Formula  Space group  Functional  Formation energy [eV per atom]
Al$_4$Li$_9$  No. 12  DFT (PBE)  -0.16